DFT results

| crystal | space group | system | functional | remark | result |
|---|---|---|---|---|---|
| α-quartz silica | - | (B_Si–N_O) defect complex, charge -1, spin 1/2, about C1 symmetry, nucleus: O with 1 B at 1.47 Å and 1 Si at 1.58 Å, 2.42 Å from the atom with the most spin | DD-PBE0 on HSE06 geometries | - | isotropic ¹⁷O hyperfine coupling a -23.7 MHz; axial ¹⁷O hyperfine coupling b (A∥ = a + 2b) -5.15 MHz; quadrupole coupling eQVzz/h of ¹⁷O -6.25 MHz; net spin on the atom (in its Voronoi cell) 0.029 electrons |
| Ru(tmm)(CO)3 adsorbed on Ru(0001) precovered with 3.8 NH per nm² | - | 1.59 nm² cell, tmm: trimethylenemethane | r2SCAN+rVV10//rev-vdW-DF2 | the same calculation in rev-vdW-DF2 missed its lab check on clean surfaces; an adsorbed state may be short-lived | adsorption energy (negative if bound) -3.40 eV; change in adsorption energy from the clean surface (positive if weaker) 0.60 eV |
| the reaction Rh(acac)3(g) + 7/2 CH3CH(CH3)OH(g) → Rh(s) + Hacac(g) + 7/2 CH3C(CH3)O(g) + 4 CH3CHO(g) + C2H4(g) | - | Hacac: acetylacetone (enol), acac: acetylacetonate | RPBE//rev-vdW-DF2 | this method missed its lab check, putting depositions too far uphill | electronic reaction energy 1.77 eV; reaction free energy with each gas at 1 bar (200 °C) -3.42 eV; reaction free energy with each gas at 1 bar (300 °C) -4.37 eV; reaction free energy with each gas at 1 bar (400 °C) -5.30 eV |
| gas-phase reaction AlCl3(NH2Me) → AlCl3 + MeNH2 | - | - | a collision-limit estimate on CCSD(T)//PBE0-D3(BJ) | not checked against measurements | log10 of an upper bound on the high-pressure rate constant in s⁻¹ (200 °C) -1.0; log10 of an upper bound on the high-pressure rate constant in s⁻¹ (300 °C) 2.3; log10 of an upper bound on the high-pressure rate constant in s⁻¹ (400 °C) 4.6 |
| the gas-phase abstraction IrF6 + SiCl3 → IrF5 + SiCl3F | - | - | CCSD(T)//ωB97X-D3(BJ) | the same calculation in ωB97M-V missed its lab check on transition metals' reaction enthalpies; a ground state's spin is unsure; strong spin-orbit coupling is left out | reaction enthalpy at 298 K -334.0 kJ/mol |
| bare W(110) | - | reaction SiMe(NMe2)3 → C7H20N3Si* + H* (by C-H scission; SiMe(NMe2)3 = tris(dimethylamino)(methyl)silane), 1.13 nm² cell, gas at 10 Pa | transition-state theory on rev-vdW-DF2//r2SCAN+rVV10 | this method missed its lab check on sticking probabilities; a lower path may exist; with estimated vibrations | log10 of the rate constant of the reaction from the adsorbed state in s⁻¹ (250 °C) 9.3 |
| unsupported (110) nanosheet comprising 16 cationic layers of orthorhombic Pca21-Hf0.5Zr0.5O2 | - | c-axis polarization, alternating hafnium and zirconium planes, uncovered surfaces | r2SCAN+rVV10 | not checked against measurements | surface energy (mean of both faces) 2.0 J/m2; energy relative to the bulk monoclinic (P21/c) phase 321.6 meV per cation; energy of the crystal that it was cut from relative to the bulk monoclinic (P21/c) phase 39.3 meV per cation; magnitude of the difference between its faces' vacuum levels 0.01 eV |
| Sr–Re pair (neutral atoms, isolated) | - | pair energy minus the sum of the isolated-atom energies, lowest state found | scalar-relativistic Hartree-Fock | not checked against measurements; lacks spin-orbit coupling, which matters here | interaction energy (1.1 Å apart) 150.7 eV; interaction energy (1.2 Å apart) 98.25 eV; interaction energy (1.3 Å apart) 65.25 eV; interaction energy (1.4 Å apart) 43.56 eV; interaction energy (1.5 Å apart) 29.54 eV; interaction energy (1.6 Å apart) 20.52 eV |
| amorphous InGaZnO4 | - | O vacancy holding one H (charge 0; as H on metal; the missing O was bonded to 1 In, 1 Ga and 1 Zn; nearest metals Ga at 1.6 Å, In at 1.8 Å, Ga at 2.6 Å, Ga at 3.5 Å and Ga at 3.6 Å) | r2SCAN meta-GGA | not checked against measurements; a learned potential made the glass; the structure isn't a minimum in HSE06; this form is never the stable one in HSE06 | standard deviation of the whole ESR pattern from In, Ga and H hyperfine splittings 217.8 mT; standard deviation of the whole ESR pattern from In, Ga and H hyperfine splittings (without the nucleus that adds most) 13.7 mT; participation ratio of the spin (as a share of a cell of about 170 atoms) 0.048 |
| the aqueous oxidation of the Si-H bond of Si(OH)F2-H by peracetic acid | - | 3 further explicit waters, etchant at 1 mol/L, multistep oxidation | ωB97M-V/SMD//B3LYP-D4 | this method missed its lab check; probably too high, as this functional overestimates saddles with a long O-O bond | Gibbs energy of the fourth transition state relative to the separated reactants (H-O forms, Si-H breaks and O-O breaks, 25 °C) 85.0 kJ/mol |
| alpha-Al2O3 | R-3c | interstitial C, net spin 0 μB at charge +4 and 1 μB at charge +3, in a metastable form at charge +4 | HISS | the same atoms are lower as another defect; an unsure charge correction; such values missed their lab check | emission width at 0 K (electron capture at charge +4) 0.90 eV |
| a-Si3N4 with 4.3 NH2/nm² and 4.3 NH/nm² | - | reaction Mo(cht)(CO)3 → Mo(cht)(CO)2* + CO (Mo(cht)(CO)3 = tricarbonyl(cycloheptatriene)molybdenum) at a full inhibitor layer of butanal (bound by butanal → C4H8O*; 0.9 per nm²), 1.16 nm² of surface per supercell | HSE06-D3(BJ)//r2SCAN+rVV10 | not checked against measurements; an unconfirmed saddle; its edge-sharing tetrahedra may be unusually reactive; one patch of a glass that a learned potential made; the slab has a lower form | transition-state energy (relative to the separated reactants) 0.46 eV; activation barrier (from the adsorbed state) 1.47 eV; shift of the transition-state energy by the inhibitor (inhibited less uninhibited surface, each at its best site) -0.03 eV |
| oxygen vacancy in TiN(001)/a-SiO2/TiN(001) stack with oxygen content raised by 1.7 atoms per nm² | - | 2.0 Å from the outermost atomic plane of the electrode at interface 1, coordinated by 2 Si and 1 Ti, 8.6×10¹³ cm⁻² | LAK | one site in one model; not checked against measurements | formation energy at the electrode's Fermi level (against O2 molecules) 5.59 eV; scavenging energy to move this site's O into the electrode (negative if favourable) (on an inner site of the electrode's N, which is pushed towards the interface or into it) 3.40 eV; scavenging energy to move this site's O into the electrode (negative if favourable) (in a vacancy of N that the electrode already has) 1.07 eV; energy to move this site's O to the nearer interface (negative if favourable) 1.60 eV |
| amorphous phase of In-Ga-Zn-O with 1:3:2 cation stoichiometry | - | O atom (bonded to 2 Ga and 2 Zn; 3.57 Å from the defect) at an O vacancy (charge +2; the missing O was bonded to 2 In and 1 Ga; nearest metals Ga at 2.0 Å, Ga at 2.4 Å, In at 2.4 Å, In at 3.0 Å and Ga at 3.0 Å) | HSE06 on r2SCAN geometries | such values missed their lab check; a learned potential made the glass; includes a lasting rearrangement of the glass | quadrupole coupling C_Q of ¹⁷O 2.09 MHz |
| bimolecular gas-phase exchange Ti(CH3)Cl3 + SiH2Cl2 → TiCl4 + SiH2ClCH3 | - | - | transition-state theory with Eckart tunneling on PW6B95-D3(BJ)//ωB97X-D3(BJ) | not checked against measurements | log10 of the rate constant in cm³ molecule⁻¹ s⁻¹ (100 °C, high-pressure limit) -29.6; log10 of the rate constant in cm³ molecule⁻¹ s⁻¹ (200 °C, high-pressure limit) -26.7; log10 of the rate constant in cm³ molecule⁻¹ s⁻¹ (300 °C, high-pressure limit) -24.9; log10 of the rate constant in cm³ molecule⁻¹ s⁻¹ (400 °C, high-pressure limit) -23.5 |
| gas-phase ion-pair formation e⁻ + GeMe2(SiH3) → GeMe(SiH3)⁺ + CH3⁻ + e⁻ | - | - | B2GP-PLYP-D3(BJ)//ωB97X-D3(BJ) | not checked against measurements | thermochemical threshold energy at 0 K 9.92 eV |
| gaseous Co(CO)(NO)(CNMe) | - | name: carbonyl(methyl isocyanide)(nitrosyl)cobalt | r2SCAN-D4//ωB97X-D3(BJ) | not checked against measurements; the double hybrid and the other functionals disagree; an electronic state is unsure | anion vertical detachment energy 2.05 eV |
| the gas-phase ion-pair formation e⁻ + TeCl(SH) → TeCl⁺ + SH⁻ + e⁻ | - | - | ωB97M-V//ωB97X-D3(BJ) | not checked against measurements | thermochemical threshold energy at 0 K 8.81 eV |
| gaseous Mg(CF3)2 | - | name: bis(trifluoromethyl)magnesium | r2SCAN-D4//ωB97X-D3(BJ) | not checked against measurements | vertical ionization energy 9.78 eV; adiabatic ionization energy (the cation is rearranged) 9.09 eV; vertical electron affinity 0.47 eV; adiabatic electron affinity 1.51 eV; anion vertical detachment energy 2.15 eV |
| Ge(100)-(2×1):H, one H per surface dimer atom | - | reaction Ge-H* + HfCl4 → Ge-HfCl3* + HCl (ligand exchange on a hydrogen-ended surface), slab model with a 1.28 nm² lateral cell | HSE06-D3(BJ)//r2SCAN+rVV10 | not checked against measurements | activation barrier (from the adsorbed state) 1.47 eV; transition-state energy (relative to the separated reactants) 0.68 eV; reverse barrier (from the adsorbed products) 0.24 eV; overall barrier (largest rise from any state to a later one, desorption included) 1.65 eV |
| gas-phase electron-impact dissociative ionization CCl2I2 + e⁻ → Cl⁺ + CClI2 + 2e⁻ | - | - | ωB97M-V//ωB97X-D3(BJ) | - | thermochemical threshold energy at 0 K 15.86 eV |
| gaseous AlH2Cl | - | name: chlorodihydridoaluminium | r2SCAN-D4//ωB97X-D3(BJ) | - | adiabatic ionization energy 10.50 eV |
| Si nitride Si-N bond cleavage by HF + H3O⁺ (Si(NH2)3-NHSi(OH)3 cluster, water as solvent) | - | associative mechanism, 3 additional explicit waters, preformed etchant complex at 1 mol/L | ωB97M-V/C-PCM//B3LYP-D4 | this method missed its lab check; in ωB97M-V/SMD it lies below a neighboring minimum, so is no barrier from that side | Gibbs energy of the third transition state relative to the separated reactants (H transfer, 25 °C) -90.5 kJ/mol; Gibbs energy of the fourth transition state relative to the separated reactants (H transfer, 25 °C) -97.7 kJ/mol; Gibbs energy of the seventh transition state relative to the separated reactants (H transfer, 25 °C) -135.6 kJ/mol |
| silicon | Fd-3m, cubic | Pb_Si at the (111) extrinsic stacking fault, net charge 0, measured from its energy on the bulk site | PBEsol on rescaled r2SCAN geometries (VASP) | not checked against measurements | site energy (1.2 Å from the fault's middle, in cubic stacking) -0.003 eV; site energy (2.0 Å from the fault's middle, in hexagonal stacking) -0.065 eV; site energy (4.3 Å from the fault's middle, in hexagonal stacking) -0.068 eV |
| YCo2B2 | I4/mmm | (101) top surface, current in that plane and perpendicular to [010], single crystal with fully diffuse surfaces | r2SCAN + a Boltzmann size-effect model | not checked against measurements; its bulk resistivity comes from a calculation that missed its lab check | thin-film resistivity at 295 K (5 nm thick) 20.8 μΩ cm; thin-film resistivity at 295 K (10 nm thick) 15.4 μΩ cm; thin-film resistivity at 295 K (20 nm thick) 12.6 μΩ cm |
| zinc-blende InP | F-43m | O on P's site next to P on In's site, in its lowest form at each charge | HSE06 hybrid DFT | - | lowest principal value of the elastic dipole (positive if it expands the crystal) (charge +1, Fermi level at the valence band top) -18.2 eV; middle principal value of the elastic dipole (positive if it expands the crystal) (charge +1, Fermi level at the valence band top) -18.2 eV; highest principal value of the elastic dipole (positive if it expands the crystal) (charge +1, Fermi level at the valence band top) 2.2 eV |
| SiPh(OMe)3 adsorbed on TiN(111), with a full layer of O in the places of the next N, and H on one O in three | - | coverage 0.62 per nm², intact | r2SCAN+rVV10 | an idealized termination | deformation energy of the surface 0.12 eV; deformation energy of the adsorbate 0.10 eV; interaction energy of the deformed adsorbate and surface -1.63 eV; nonlocal dispersion term of the adsorption energy -0.75 eV |
| CH2C(CH2)NH* dissociation to CH2C(CH2)N* + H* at the (111) surface of copper | - | - | r2SCAN+rVV10//rev-vdW-DF2 | not checked against measurements | reaction energy (each species adsorbed separately) 0.55 eV |
| amorphous HfO2 with 6.7×10¹⁴ OH/cm² | - | reaction O-H* + HfCp2Cl2 → O-Hf(C5H5)2Cl* + HCl (HfCp2Cl2 = dichlorobis(cyclopentadienyl)hafnium) at a full inhibitor layer of acetylacetone (enol) (bound by Hacac + OH* → C5H7O2* + H2O; 3.3 per nm²), less one molecule per cell,, lateral cell area 1.19 nm², under 10 Pa of gas | transition-state theory on ωB97M-V//r2SCAN+rVV10 | not checked against measurements; a higher saddle may lie on the way; from a constrained structure, not a true saddle; one patch of a glass that a learned potential made; the true top may be higher; with estimated vibrations | log10 of the rate constant of the reaction from the adsorbed state in s⁻¹ (250 °C) -16.6 |
| Bi on In's site in free-standing monolayer InSe | - | - | HSE06 hybrid DFT | a charge is only barely stable; such values missed their lab check | transition level above valence band (+2/+1) 0.05 eV; transition level below conduction band (+2/+1) 2.21 eV; transition level relative to the vacuum level (+2/+1) -6.38 eV |
| fcc Rh(111) / 7 atomic planes of Ta-terminated WC-type TaN(0001) / fcc Rh(111) junction | - | bottom-up layer order, 16:13:16 surface meshes in the common cell, largest strain 1%, in-plane misorientation of close-packed rows 14° between layers 1 and 2 and 14° between layers 2 and 3, twinned electrodes | LAK + Landauer transport | the same calculation in r2SCAN missed its lab check on sharp joins of pure metals; an idealized interface; tunneling, so only an order of magnitude | specific resistance 49.7 fΩ m²; mean electron reflection probability 99.1 %; Landauer conductance per area 0.01994 ×10¹⁵ S/m² |
| monoclinic (P21/c) ZrO2 with Al on 6.25% of the cation sites, Y on 6.25% of the cation sites and compensating vacancies on 3.12% of the O sites | - | stress-free, one quasi-random Zr28Al2Y2O62 cell | r2SCAN meta-GGA | not checked against measurements | shortest edge of the pseudocubic cell 5.181 Å; middle edge of the pseudocubic cell 5.203 Å; longest edge of the pseudocubic cell 5.329 Å |